With revTPSS, we obtain for Cd4 Pb4 S7 Se1 (#8) (remark: doubtful: it includes the strain energy of another functional's geometry) an E_form of -0.43 eV per atom.